Calculations on Sb_Se in a sheet of ordered InSe0.5S0.5 (11.1% Sb substitution) with DFT-PBE yield a net spin magnetization integrated over the cell of 1 μB and a maximum atom-resolved spin moment of 0.196 μB.